r2SCAN+rVV10 with HSE06 band edges gives tetragonal Ba3In2O6 (001) covered by rhombohedral Ni3Se2 (10-11), fit 2 (remark: this method failed a lab check: a barrier's change between two metals on one substrate) an electron Schottky barrier of 0.155 eV and a hole Schottky barrier of 1.96 eV.